Calculated properties

compound & symmetry & method & remark & energy of mixing from Ti5S4 and Fe5S4 in the I4/m structure [meV/atom] \\
\hline
monoclinic Ti2Fe3S4 & Cm, no. 8 & DFT-r2SCAN & doubtful: two programs disagree under PBEsol & -26.97 \\
Ti4FeS4 & I4/m & DFT (LDA) & doubtful: it includes the strain energy of another functional's geometry & -163.0 \\